Formula; Space group; System; Method; Remark; E_surf [J m⁻²]
tetragonal ScNi2P2; I4/mmm, no. 139; (100)-oriented surface, 3.7 Å slab; vdW-DF; doubtful: it includes the strain energy of another functional's geometry; 1.53